DFT results

| Compound | Symmetry | Case | expt. | Functional | Remark | Result |
|---|---|---|---|---|---|---|
| Nb-Co-Cu-Sn compound Nb2CoCuSn2 | P3m1 | [1-100] axis strained by +4.5%, remaining dimensions unchanged | - | RPBE | - | density of states within about 0.2 eV of the Fermi level 0.846 states/eV per atom |
| C54 titanium disilicide | Fddd | [100] axis strained by +1.5%, remaining dimensions unchanged | - | GGA-PBE | - | density of states within about 0.2 eV of the Fermi level 0.376 states/eV per atom; energy relative to the unstrained cell 2.617 meV/atom; uniaxial stress, positive in tension 4.373 GPa |
| AgGaSSe | Pm | - | - | GGA-PBEsol | - | density of states within about 0.2 eV of the Fermi level 0.351 states/eV per atom |
| iron (Fe) | Fm-3m | - | Fe (Im-3m): shear modulus = 81.6 GPa (293 K, soft); Fe (α, Im-3m): Young's modulus = 200 GPa | GGA-PBE | doubtful | density of states within about 0.2 eV of the Fermi level 1.609 states/eV per atom; mean Fermi velocity 3.773 10⁵ m/s; shear modulus (Hill average) 175.2 GPa; Young's modulus (Hill average) 435.9 GPa; elastic constant C11 424.1 GPa; elastic constant C12 213.5 GPa |